DFT results

According to r²SCAN+rVV10 on rescaled r²SCAN geometries, Br at a vacancy trap on the Ti sublattice of tetragonal titanium aluminide (TiAl) (P4/mmm, no. 123) (Br coordination: 4 Ti + 8 Al) (remark: not checked against measurements; run without spin, though r2SCAN would give the crystal moments) has an Eb of interstitial Br to the vacancy (no ZPE, Eb > 0 for attraction) of 3.79 eV and a Br–vacancy binding energy (relative to interstitial Br, positive for attraction, with r2SCAN ZPE correction) of 3.81 eV.